Calculated properties

formula; case; method; d(P–Ge) at the TS (bond formed) [Å]; d(H–Ge) at the TS (bond formed) [Å]; d(P–H) at the TS (bond cleaved) [Å]; lower limit of the transition-state imaginary frequency [cm-1]
clean Si(001)-2×1; reaction PH3(g) → PH2* + H* (dissociative adsorption) at the two atoms of one dimer (bare Ge and bare Ge), 2.36 nm² cell; r²SCAN+rVV10; 2.35; 1.94; 1.65; 912